First-principles data

formula	functional	remark	computed band gap including tail states [eV]
amorphous Al55Ta31Si14 oxide	HSE06	a learned potential made the glass	5.11
amorphous Al38Si36La26 oxide	HSE06	a learned potential made the glass	5.67
89.5SiO2·5.5Al2O3·5La2O3 glass	r²SCAN	a learned potential made the glass	4.55
Si0.63Mg0.37O1.397N0.155 glass	HSE06	a learned potential made the glass	4.91
silicon lanthanum oxynitride glass (La/(Si+La) = 0.12, N/(N+O) = 0.2)	HSE06	a learned potential made the glass	4.76
La0.48Si0.47Ti0.05O1.215N0.363 glass	HSE06	a learned potential made the glass	3.98
57.1SiO2·25.7Al2O3·17.1Ta2O5 glass	HSE06	a learned potential made the glass	4.99
39.1La2O3·43.8SiO2·17.2Al2O3 glass	HSE06	a learned potential made the glass	5.51
Si0.8Ta0.2O1.208N0.595 glass	HSE06	a learned potential made the glass	3.30
amorphous Si65Sc29Y6 oxynitride with 6% N	HSE06	a learned potential made the glass	4.93
Si0.72Al0.17Sc0.11O1.132N0.485 glass	HSE06	a learned potential made the glass	4.36
Si0.84Sr0.16O1.271N0.38 glass	HSE06	a learned potential made the glass	4.64